Simulation summary

[scalar-relativistic PBE0] free pair of neutral sodium and platinum atoms, head-on approach along the lowest potential curve found, at the stated c.m. energy (remark: not checked against measurements): turning-point distance for a collision energy of 300 eV = 0.764 Å, turning-point distance for a collision energy of 1000 eV = 0.539 Å, turning-point distance for a collision energy of 3000 eV = 0.3709 Å
[ωB97M-V without VV10//ωB97X-D3(BJ)] gaseous WF2Cl4, name: tetrachlorodifluorotungsten: permanent dipole moment (PDM) = 0.00 D
[r2SCAN] a-In–Ga–Zn–O with cation ratio In:Ga:Zn = 5:1:3, O atom (neighbours Zn at 2.02 Å (which has 5 O), In at 2.15 Å (6 O), In at 2.22 Å (6 O), In at 2.22 Å (6 O); 2.43 Å from the defect) at interstitial H (charge 0; as H on metal; nearest metals Zn at 1.7 Å, In at 2.7 Å, In at 2.9 Å, Zn at 2.9 Å and In at 3.5 Å) (remark: a learned potential made the glass; the structure isn't a minimum in HSE06; this form is never the stable one in HSE06): integrated s spin density within the atom's PAW sphere = 0.005 electrons, p-orbital spin population in the atom's PAW sphere = 0.098 electrons
[r2SCAN+rVV10] Gd-doped tetragonal (P42/nmc) ZrO2 with Gd on 6.25% of cation sites and compensating vacancies on 1.56% of O sites, polar-phase (111) in-plane lattice, ε_∥ = 0%, this phase in its lowest-energy epitaxial orientation, single quasirandom Zr30Gd2O63 supercell (remark: this method missed its lab check): ⟨ε^S⟩, static relative permittivity = 41.4, out-of-plane static dielectric constant (constant strain, fourfold axis ~55° from the surface normal) = 39.4, smallest eigenvalue of the static ε_r tensor at zero strain change = 20.8, ε_2^S (static, ε_1^S ≤ ε_2^S ≤ ε_3^S, principal values) = 50.8, ε_max^S (static, largest principal value) = 52.7
[transition-state theory on r2SCAN+rVV10] OH-covered Cu2O(100) (5.6 bridging OH per nm²), a model for native Cu oxide, reaction WF6 → WF5* + F* (with one of the surface's OH pulled off it and onto the W in the product's settled form, so that the unit has no bond to the surface), 1.43 nm² periodic slab, gas held at 10 Pa (remark: this method missed its lab check on sticking probabilities; a lower path may exist; a product has no bond to the surface, and might desorb; the product can fall back, so it assumes a further step that takes 1 s; with estimated vibrations): log10 of the site-normalized net reaction rate in s⁻¹ at 150 °C, with competing channels neglected = -4.7, log10 of the site-normalized net reaction rate in s⁻¹ at 250 °C, with competing channels neglected = -6.3, log10 of the site-normalized net reaction rate in s⁻¹ at 350 °C, with competing channels neglected = -7.5, log10 of the site-normalized net reaction rate in s⁻¹ at 450 °C, with competing channels neglected = -8.2
[transition-state theory on ωB97M(2)//PBE0-D3(BJ)] gas-phase reaction MoOF3 + H2 → Mo(O)HF2 + HF (remark: not checked against measurements): log10 k_eff (s⁻¹) per molecule at 100 Pa co-reactant pressure and 200 °C = -7.0, log10 k_eff (s⁻¹) per molecule at 100 Pa co-reactant pressure and 300 °C = -5.1, log10 k_eff (s⁻¹) per molecule at 100 Pa co-reactant pressure and 400 °C = -3.8
[rev-vdW-DF2] MoOF4 (#14) (remark: not checked against measurements; has imaginary modes): formation free energy at 200 °C, harmonic approximation, from elemental solid Mo plus O2 and F2 gases at 1 and 1 bar respectively = -2.192 eV per atom, formation free energy at 300 °C, harmonic approximation, from elemental solid Mo plus O2 and F2 gases at 1 and 1 bar respectively = -2.129 eV per atom, formation free energy at 400 °C, harmonic approximation, from elemental solid Mo plus O2 and F2 gases at 1 and 1 bar respectively = -2.067 eV per atom
[transition-state theory on rev-vdW-DF2//r2SCAN+rVV10] bare Co(0001), reaction [C5H14NSi]* + Hf(NMe2)4 → NMe2* + [C5H14NSi]Hf(NMe2)3* (Hf(NMe2)4 = tetrakis(dimethylamido)hafnium) at a full inhibitor layer of (dimethylamino)trimethylsilane (bound by SiMe3(NMe2) → SiC5H14N* + ½ H2; 2.0 per nm²), 1.47 nm² cell, gas at 10 Pa (remark: not checked against measurements; a structure isn't fully relaxed; from a constrained structure, not a true saddle; the final products' energy is unknown; with estimated vibrations): log10 of the site-normalized net reaction rate in s⁻¹ at 150 °C, with competing channels neglected = -26.3, log10 of the site-normalized net reaction rate in s⁻¹ at 250 °C, with competing channels neglected = -22.3, log10 of the site-normalized net reaction rate in s⁻¹ at 350 °C, with competing channels neglected = -19.6
[rev-vdW-DF2] bond scission step MoNCl4* → MoCl4* + N* on the Mo/N-terminated (001) facet of β-Mo2N (remark: the program warned about an electronic state; a much lower path may exist): stretched Mo-N bond length in the TS geometry (bond breaking) = 2.90 Å, transition-state imaginary-mode wavenumber with immobile slab atoms, sign dropped = 55 cm-1, net charge on the adsorbate at the saddle point (Bader partitioning) = -2.57 e, ZPE correction to E_a,fwd = -0.02 eV
[r2SCAN+rVV10] pseudomorphic Pd on Ta(110) (remark: this method missed its lab check on wetting): E_b per atom at 1 ML vs. free atoms (positive = bound) = 5.58 eV, overlayer-to-subsurface energy difference per atom, E_sub − E_surf, for the first ML capped by one substrate layer = 0.99 eV
[LAK on r2SCAN geometries] a-In-Ga-O (cation ratio In:Ga = 3:1), In atom (neighbours O at 2.15, 2.18, 2.23, 2.24, 2.27 and 2.36 Å; nearest metal Ga at 3.22 Å; 2.99 Å from the defect) at interstitial H (charge +1; as a hydroxyl; nearest metals In at 2.6 Å, In at 2.7 Å, In at 2.8 Å, In at 2.9 Å and In at 3.0 Å) (remark: such values missed their lab check, which had only other elements; a learned potential made the glass; includes a lasting rearrangement of the glass): quadrupole coupling constant C_Q of ¹¹⁵In = 211 MHz, asymmetry parameter η of the electric field gradient tensor = 0.28
[r2SCAN] InP, migration of the Al(In)–Vac(In) pair, path: the lowest for long-range travel, charge -3 (remark: this method missed its lab check): migration volume (positive if pressure raises the barrier) = -3.4 Å³, minimum ∂E_m/∂ε_biax over orientations, (001) plane, tensile strain positive = -42 meV/%, strain derivative of the migration barrier for biaxial strain in the (001) plane (tensile positive), maximum over orientations = 123 meV/%, minimum strain derivative of the migration barrier over orientations, uniaxial stress along [110] (tensile strain positive) = -21 meV/%, upper limit over orientations of the slope of hopping barrier versus tensile strain, uniaxial loading along [110] = 70 meV/%
[r2SCAN with semicore states] InGaZnO4 (amorphous, low density, 5.24 g/cm³), O atom (bonded to 2 In and 2 Zn at 1.95 to 2.21 Å), quenched structure 4, no defects (remark: such values missed their lab check; a learned potential made the glass): electric quadrupole coupling constant C_Q of the O-17 nucleus = -2.10 MHz
[RPBE//rev-vdW-DF2] cyclo[C(CC)CCHCCHCH]_ad + O_ad → cyclo[C(CC)CCCCHCH]_ad + OH_ad on the (10-11) surface of Ru: energy barrier measured from the isolated adsorbed reactants = 1.68 eV
[ωB97X-D3(BJ)] RuCl4 + CH3OH → Ru(CH3O)Cl3 + HCl (gas-phase protonolysis) (remark: a ground state's spin is unsure): reacting Ru-Cl bond length in reactant 1 = 2.16 Å, Mayer bond order of the reacting Ru-Cl bond in the first reactant = 1.10, Hirshfeld partial charge on the Ru atom of the first reactant = 0.51 e
[CCSD(T)//ωB97X-D3(BJ)] gaseous ReO3Br, name: bromotrioxorhenium (remark: not checked against measurements): vertical ionisation energy (VIE) = 12.08 eV, adiabatic IE = 11.88 eV, vertical electron affinity (VEA) = 1.37 eV, adiabatic electron affinity = 1.91 eV, VDE (anion) = 2.31 eV
[RPBE//rev-vdW-DF2] dissociation of adsorbed AlI into adsorbed Al and I on the Al-terminated Al3Ti(110) surface: activation barrier relative to the adsorbed reactant = 0.57 eV, E_a,app (from the gas-phase reactant) = -1.28 eV
[rev-vdW-DF2] atomic C on the Rh(100) surface, 1.7 C atoms/nm², most stable site: wavenumber ν̃ of the lowest of three localised carbon vibrations in a static lattice = 322 cm-1, vibrational wavenumber of C in the frozen host (intermediate mode of three) = 537 cm-1, C vib. freq. (fixed host, max. of 3 modes) = 541 cm-1
[HSE06 on r2SCAN geometries] amorphous In-Zn oxide (In:Zn = 1:5), Zn atom (bonded to 4 O; 3.65 Å from the defect) at an O vacancy (charge 0; the missing O was bonded to 1 In and 4 Zn; nearest metals Zn at 1.7 Å, Zn at 1.7 Å, In at 2.3 Å, Zn at 2.3 Å and Zn at 2.4 Å) (remark: such values missed their lab check; a learned potential made the glass; it may ionize in a larger cell): ⁶⁷Zn quadrupolar coupling constant C_Q = -20.9 MHz
[transition-state theory on ωB97M-V//r2SCAN+rVV10] amorphous Si2N2O substrate exposing 1.7 NH2, 3.4 OH and 3.4 NH sites per square nanometer, reaction N-H* + B2H6 → N-B2H5* + H2, 1.18 nm² periodic slab, gas held at 10 Pa (remark: r2SCAN+rVV10 missed its lab check on sticking probabilities; a lower path may exist; its edge-sharing tetrahedra may be unusually reactive; one patch of a glass that a learned potential made; other bonds change too; the slab has a lower form; with estimated vibrations): log10 of the rate constant from the adsorbed state in s⁻¹ at 250 °C = -1.6
[optB88-vdW//rev-vdW-DF2] Ti(HI)(NH)I2* → Ti(NH)I2* + HI* on N/Ti-terminated TiN(100) (remark: the same calculation in rev-vdW-DF2 missed its lab check; the top lies below the separated reactants or products): activation barrier relative to the adsorbed reactant = 0.03 eV
[r2SCAN+rVV10] methylated a-SiO2 representing SiOCH, with surface densities of 2.8 nm⁻² for Si-CH3 and 1.4 nm⁻² for OH, reaction OH* + HCOOH → O2CH* + H2O, surface cell area 1.45 nm² (remark: this method missed its lab check on barriers; one patch of a glass that a learned potential made; the saddle covers only part of the step; the slab may have a lower form): ΔE‡ (from the adsorbed state) = 0.93 eV, transition-state level, with the zero of energy at the separated reactants = 0.15 eV
[PBE0-D3(BJ)//ωB97X-D3(BJ)] the gas-phase dissociative ionization e⁻ + CrO2Cl2 → CrO2Cl + Cl⁺ + 2 e⁻ (remark: not checked against measurements; the double hybrid and the other functionals disagree): 0 K thermochemical limit for the reaction = 15.89 eV
[r2SCAN with spin–orbit coupling] Zr2Cu (#139), r2SCAN lattice parameters and atomic positions (remark: the lattice has imaginary phonons at 295 K in one or more functionals): Fermi velocity averaged over the Fermi surface = 4.84 ×10⁵ m/s